| Formula | Space group | System | Functional | Result |
|---|---|---|---|---|
| LuNbO4 | P2/c | - | r²SCAN | mean Bader atomic volume of lutetium 11.3 Å³; mean Bader atomic volume of niobium 9.3 Å³; mean Bader atomic volume of oxygen 12.5 Å³ |
| Au2Ba2Pt | C2/m | - | r²SCAN | plasma frequency ωp 2.76 eV; rms Fermi velocity ⟨v_F²⟩^(1/2) 4.75 ×10⁵ m/s; ρ·λ 32.3 ×10⁻¹⁶ Ω m²; ħω_p,min 2.34 eV; maximum plasma frequency 3.34 eV; ρλ along the most favorable axis 22.7 ×10⁻¹⁶ Ω m² |
| Mo3Mn8Ir | P3m1 | - | r²SCAN | d ln μ/d ln V of the magnetic moment μ 2.31; incompressibility K 126 GPa |
| Dy3Ge13Ir4 | Pm-3n | 193Ir Mössbauer effect | r²SCAN | Ir isomer shift δ (vs. Ir metal) -0.07 mm/s |
| PdPt4Ag4 | I4/mmm | - | r²SCAN | formation energy per atom 0.01 eV atom⁻¹ |
| Sc4Rh2Cu3 | C2/m | - | r²SCAN | formation energy per atom -0.52 eV atom⁻¹ |
| Ca2KNb3O10 | P2_1/m | - | r²SCAN | ΔE(VB1–VB2) 0.00 eV |
| Co2IrRu | I-4m2 | - | r²SCAN | plasma frequency ωp 5.48 eV; rms Fermi velocity ⟨v_F²⟩^(1/2) 3.56 ×10⁵ m/s; ρ·λ 6.56 ×10⁻¹⁶ Ω m²; ħω_p,min 5.12 eV; maximum plasma frequency 5.65 eV; ρλ along the most favorable axis 6.13 ×10⁻¹⁶ Ω m² |
| Hf3Ir12Sc | P4/mmm | - | r²SCAN | density of states at the Fermi energy including spin-orbit interaction 0.82 per eV per atom; cohesive energy per atom with spin-orbit coupling (SOC) 6.96 eV atom⁻¹ |
| FeLa3Sn | Pm-3m | - | r²SCAN | G-modulus 33.9 GPa; Young's modulus 84.7 GPa; negative ratio of transverse to axial strain 0.25; mass per unit volume 6.87 g/cm^3; incompressibility K 56.5 GPa; universal anisotropy 0.19 |
| La3Pd8Ga3 | C2/m | - | r²SCAN | reflectance at a wavelength of 450 nm 48 %; reflectance at a wavelength of 550 nm 50 %; reflectance at a wavelength of 633 nm 55 %; reflectance at a wavelength of 650 nm 56 % |
| KCo(HCO2)3 | C2/c | - | r2SCAN+U | valence band effective density of states Nv at 300 K 5.6e+20 cm⁻³; energy separation to the next valence band of the same spin 0.00 eV; energy separation between the spin-up and spin-down valence-band maxima 0.12 eV |
| N5Ti6 | C2/m | - | r²SCAN | bulk modulus B 247 GPa |
| Zn2SiO4 | Pnma | - | r2SCAN shifted to the HSE06 gap | photon energy at which the direct absorption coefficient reaches 1 μm⁻¹ 5.63 eV; computed absorption onset relative to the band gap 0.95 eV; photon energy at which the direct absorption coefficient reaches 10 μm⁻¹ 6.44 eV; α_dir(589 nm) 0.00 per μm; ideal solar cell efficiency for a 0.5 μm thick absorber with direct absorption only 0.0 % |
| SbSe2Ti2 | R-3m | 121Sb Mössbauer effect | r2SCAN+rVV10 | δIS (Sb, rel. to InSb) 0.91 mm/s; Sb Mössbauer quadrupole coupling constant e²qQ 6.51 mm/s; principal EFG component Vzz at the Sb site -14.9 ×10²¹ V/m²; Sb quadrupolar asymmetry parameter ηQ 0.00 |
| NiPd2Y3 | P2_1/m | - | r²SCAN | volume-normalized absorption cross section of a small nanosphere in water (400–700 nm) 21 μm²/μm³; volume-normalized absorption cross section of a small nanosphere in water (700–1350 nm) 6.1 μm²/μm³ |
| Ba2Co5P4 | C2/m | - | r²SCAN | elastic stiffness C11 235 GPa; elastic stiffness C12 11.7 GPa; elastic stiffness C13 52.3 GPa; elastic stiffness C22 187 GPa; elastic stiffness C23 65.3 GPa; elastic stiffness C33 144 GPa |
| LiPmS2 | R-3m | - | r²SCAN | formation energy per atom -2.06 eV atom⁻¹ |
| CoNiY3 | C2/m | - | r²SCAN | d ln μ/d ln V of the magnetic moment μ 1.87; incompressibility K 55.5 GPa |
| Al4Zn5 | I4/mmm | - | r²SCAN | perceptual lightness L* 89; a* 0.00; color parameter b* -8; C* 8 |
| C10H6Cl6CoN2 | P-4b2 | - | r2SCAN+rVV10 | ∂Eg/∂p -34.0 meV/GPa; computed band-gap deformation potential dE_g/d ln V 0.59 eV; computed volume deformation potential of the minimum direct band gap 0.59 eV; d ln μ/d ln V of the magnetic moment μ 0.02; incompressibility K 17.3 GPa |
| AuBaSb2 | Cmcm | - | r2SCAN+rVV10 | volume-normalized absorption cross section of a small nanosphere in water (400–700 nm) 16 μm²/μm³; volume-normalized absorption cross section of a small nanosphere in water (700–1350 nm) 8.0 μm²/μm³ |
| Ca4Mg3Zn | P4/mmm | - | r²SCAN | bulk modulus B 28 GPa |
| Al4HfIr5 | P4/mmm | - | r²SCAN | elastic stiffness C11 449 GPa; elastic stiffness C12 123 GPa; elastic stiffness C13 164 GPa; elastic stiffness C33 421 GPa; elastic stiffness C44 123 GPa; elastic stiffness C66 119 GPa |